Calculations on a supported Cu_2 cluster on a single layer of WS2 (lowest-energy isomer identified, without surface reaction) with rev-vdW-DF2 (remark: the same calculation in r2SCAN+rVV10 missed its lab check) yield an energy gain per atom on clustering of isolated adatoms (positive if clustering is favourable) of 0.56 eV, an energy cost of splitting off one atom as an isolated adatom of 1.13 eV, a formation energy per atom with respect to bulk metal of 1.91 eV and a mean adsorption energy per atom relative to free atoms (positive = exothermic) of 1.69 eV.
Calculations on C at the Σ13 (320)[001] symmetric tilt grain boundary in fcc Cu (1.45 solute atoms per nm²) with PBEsol (remark: the same calculation in r2SCAN missed its lab check) yield a segregation energy at the most stable site, relative to the most stable site in bulk Cu (negative = bound) of -0.71 eV.
With ωB97M-V//ωB97X-D3(BJ), we obtain for gaseous IrI(CO) (name: carbonyliodoiridium) (remark: not checked against measurements; a ground state's spin is unsure; probably a little low, as the bonds to iodine come out too short) a vertical EA of 3.04 eV.
With DD-RSH-CAM, we obtain for interstitial Fe in cubic GaAs (remark: a lower state may be missing; spin-orbit coupling matters here, and is left out; less sure for a partly filled d or f shell; this method missed its lab check) a (2+/+) level relative to the valence band maximum of 0.80 eV and a (2+/+) level's depth below the conduction band minimum of 0.77 eV.
Calculations on rock-salt SnAs [Fm-3m] (r2SCAN-optimized geometry) with r2SCAN + spin-orbit coupling yield a ρ₀λ product (constant mean free path approximation) of 9.64 ×10⁻¹⁶ Ω m².
With r²SCAN, we obtain for Ni-site Cu at the [1-10] symmetric tilt Σ3 (112) grain boundary in CsCl-type NiAl (replacing the least crowded nickel atom, one solute atom for every 0.80 nm²) (remark: not checked against measurements) a segregation energy relative to a substitutional site in bulk NiAl (negative = favorable segregation) of 0.02 eV.
Calculations on polar orthorhombic HfO2 (space group Pca2_1) with 12.5% of the cations replaced by Y and 12.5% by Ta (zero stress, single Hf24Y4Ta4O64 SQS, lowest-energy unconstrained switching path found, 32 f.u. reversed) with PBEsol (remark: not checked against measurements) yield a transition-state energy for polarization switching, relative to the initial polar state of 40.1 meV per formula unit.
Calculations on Ti vacancy in Ti5Si3 [P63/mcm] (site of multiplicity 6 and symmetry m2m) with r2SCAN + dilute-defect thermodynamics with r2SCAN vibrations (remark: this method missed its lab check on diffusion in compounds; uses lower magnetic states in which it wasn't relaxed) yield a base-10 logarithm of the equilibrium number of defects per lattice site at 400 °C in the stoichiometric compound of -24.9, a base-10 logarithm of the equilibrium number of defects per lattice site at 400 °C in off-stoichiometric material with 0.2 at.% excess silicon of -19.4 and a base-10 logarithm of the equilibrium number of defects per lattice site at 400 °C in off-stoichiometric material with 0.2 at.% excess titanium of -28.3.